Calculated properties

DD-PBE0 on HSE06 geometries gives a complex of a B substitutional on Ga and a Ga-on-As antisite in zinc-blende GaAs (F$\bar{4}$3m) (charge +1, spin 1/2, about Cs symmetry, nucleus: As with 4 Ga at 2.45 to 2.48 Å, 3.79 Å from the atom with the most spin, mean of 2 alike) (remark: probably depends on the cell's size) a ⁷⁵As nuclear quadrupole coupling constant of 30.5 MHz and a local spin population from Voronoi analysis of 0.031 electrons.